First-principles data

Calculations on BaCu3O4 (Cmmm) with DFT-HSE06 (remark: doubtful: it includes the strain energy of another functional's geometry) yield a formation energy from the elements of -1.26 eV per atom.